| formula | system | functional | remark | result |
|---|---|---|---|---|
| amorphous In-Ga-Zn oxide (In:Ga:Zn = 3:2:1) | O atom (bonded to 1 In, 1 Ga and 2 Zn; 3.59 Å from the defect) at an O vacancy (charge 0; the missing O was bonded to 1 In, 2 Ga and 1 Zn; nearest metals Ga at 1.8 Å, In at 1.8 Å, Zn at 2.5 Å, Ga at 2.5 Å and Ga at 3.5 Å) | r²SCAN | such values missed their lab check; a learned potential made the glass; the sign means little, as η is near 1 | NQCC C_Q for ¹⁷O 1.87 MHz; electric-field-gradient (EFG) asymmetry η 1 |
| amorphous InGaZnO_x (In/Ga/Zn molar ratio 2/3/1) | O atom (bonded to 1 In and 2 Ga; 3.69 Å from the defect) at interstitial H (charge -1; as a hydroxyl; nearest metals Ga at 2.1 Å, Ga at 2.3 Å, In at 2.4 Å, Zn at 2.7 Å and Zn at 3.2 Å) | r²SCAN | not checked against measurements; a learned potential made the glass; the structure isn't a minimum in HSE06; metals trap two of the electrons, and in HSE06 such forms are almost never as stable as charge +1; without the cell's charged background, about 0.2 eV higher per unit of positive charge; with the core hole its sign may differ | O 1s XPS binding energy shift (initial-state approximation) referenced to the mean of all O sites in the defect-free film 0.12 eV; O 1s binding energy shift in the initial-state approximation, relative to the same atom without the defect 0.01 eV |
| bare bixbyite In₂O₃(111) | band of the In-O stretch of O bonded to Hf and three In (mixed with the In-O stretch of O bonded to Hf and two In; symmetric Hf-Cl stretch of Cl bonded to Hf; one mode per cell) at the reacting site after the step HfCl4 → HfCl3* + Cl*, cell covering 1.8 square nanometres | r2SCAN+rVV10 | not checked against measurements; the product may have lower forms; less sure, as it couples to atoms that were held | out-of-plane IR intensity per cell 14 km/mol |
| the aqueous cleavage of the Si-Si bond of SiH2(NH2)-SiH3 (a cluster model of silicon-rich nitride) by HF2⁻ | 3 further explicit waters, etchant at 1 mol/L, associative path | ωB97M-V/SMD//B3LYP-D4 | this method missed its lab check | Gibbs energy of activation at 25 °C taken as the largest increase from the reactants or any preceding minimum 40.0 kJ mol⁻¹; log10 of the pseudo-first-order Eyring rate constant per bond in s⁻¹ at 25 °C and 1 mol/L etchant 5.8; log10 k_Eyring (second order, per bond, k in L mol⁻¹ s⁻¹, dilute limit, 25 °C) 5.8 |
| reaction C2* → 2 C* on Al/Co-terminated CoAl(110) precovered with 3.3 I per nm² | 0.91 nm² of surface per periodic cell | RPBE//rev-vdW-DF2 | not checked against measurements | reaction energy with each species adsorbed separately 0.08 eV |
| α-cristobalite SiO₂(101) with single silanols (one OH per surface Si) at 4.9 per nm² | reaction O-Hf(NEtMe)3* + AcOH → O-Hf(NEtMe)2(OAc)* + HNEtMe (co-reactant's ligand exchange; following O-H* + Hf(NEtMe)4 → O-Hf(NEtMe)3* + HNEtMe; the grafted Hf is bonded to one O and one OH of the surface), cell cross-section 1.63 nm² parallel to the surface | rev-vdW-DF2//r2SCAN+rVV10 | not checked against measurements | precursor-state adsorption energy before reaction (negative = bound) -0.94 eV; reaction energy ΔE, separated reactants → separated products, at the most favorable site found -1.16 eV |
| amorphous InGaZnO4 of low density (5.24 g/cm³) | In atom (neighbours O at 2.08, 2.08 and 2.20 Å; nearest metal Zn at 3.04 Å; 4.01 Å from the defect) with the most spin in its sphere at an O vacancy holding one H (charge 0; as H on metal; the missing O was bonded to 2 Ga and 1 Zn; nearest metals Zn at 1.8 Å, Ga at 2.0 Å, Ga at 2.8 Å, Ga at 3.7 Å and Ga at 4.0 Å) | HSE06 on r2SCAN geometries | not checked against measurements; a learned potential made the glass; this method's Ga and In couplings were 30 to 70% too small in two measured radicals; the isotropic part lacks core polarization; this form is never the stable one in HSE06 | ¹¹⁵In isotropic hyperfine coupling constant 6835 MHz; smallest-magnitude principal value of the ¹¹⁵In hyperfine tensor 6740 MHz; principal ¹¹⁵In hyperfine coupling constant of intermediate magnitude 6740 MHz; ¹¹⁵In A-tensor principal value (largest by absolute value) 7025 MHz |
| amorphous Ga-Zn oxide (Ga:Zn = 1:1) | O atom (bonded to 1 Ga and 2 Zn; 3.25 Å from the defect) at an O vacancy (charge +2; the missing O was bonded to 3 Ga; nearest metals Ga at 1.8 Å, Ga at 1.8 Å, Ga at 2.3 Å, Zn at 3.3 Å and Zn at 3.4 Å) | HSE06 on r2SCAN geometries | such values missed their lab check; a learned potential made the glass; includes a lasting rearrangement of the glass | NQCC C_Q for ¹⁷O 5.59 MHz |